Simulation summary

Within PBEsol, NiPdSi<sub>2</sub> (Pmn2<sub>1</sub>) (+2.4% strain along [010], no Poisson relaxation) is found to have a density of states N(E) averaged over approximately E<sub>F</sub> ± 0.2 eV of 0.261 states/eV per atom, a strain energy of 6.459 meV per atom and a uniaxial normal stress (compression negative) of 6.199 GPa.
Within PBE+SOC, NbSi<sub>4</sub>Ti<sub>2</sub>V (Pmmm) ((001) in-plane biaxial strain of -3%) is found to have a density of states N(E) averaged over approximately E<sub>F</sub> ± 0.2 eV of 0.606 states/eV per atom.
Ge<sub>6</sub>PbSi (Amm2) (+0.8% uniaxial strain parallel to [010]) was studied in PBEsol (remark: doubtful: the k-mesh, or the interpolation on it, may be too coarse), where its density of states N(E) averaged over approximately E<sub>F</sub> ± 0.2 eV equals 0.076 states/eV per atom.
Within WC, Ta (Im-3m) is found to have a density of states N(E) averaged over approximately E<sub>F</sub> ± 0.2 eV of 1.304 states/eV per atom and an average electron speed at the Fermi level of 6.166 10⁵ m/s.
Within PBEsol, InMg<sub>4</sub>Sb (R-3m) (remark: doubtful) is found to have a density of states N(E) averaged over approximately E<sub>F</sub> ± 0.2 eV of 0.237 states/eV per atom.
Within PBE, GaRu (Pm-3m) (lattice fixed to that of RuSi) is found to have a density of states N(E) averaged over approximately E<sub>F</sub> ± 0.2 eV of 0.808 states/eV per atom and an average electron speed at the Fermi level of 5.181 10⁵ m/s.
Within r2SCAN+D3(BJ)+SOC, Rb (Im-3m) is found to have a density of states N(E) averaged over approximately E<sub>F</sub> ± 0.2 eV of 0.816 states/eV per atom, an average electron speed at the Fermi level of 8.219 10⁵ m/s, a G<sub>H</sub> of 1.05 GPa, a VRH Young's modulus of 2.81 GPa, a C11 of 3.36 GPa and a C12 of 2.52 GPa. Measurements on it find a shear modulus of 0.912 GPa (bcc (A2)), a Young's modulus of 2.35 GPa (bcc, 300 K, annealed), a C11 of 2.96 GPa (single crystal, 298 K) and a C12 of 2.44 GPa (bcc).
Within PBE, corundum-type O<sub>3</sub>Ti<sub>2</sub> (R-3c) (remark: doubtful) is found to have a density of states N(E) averaged over approximately E<sub>F</sub> ± 0.2 eV of 0.397 states/eV per atom.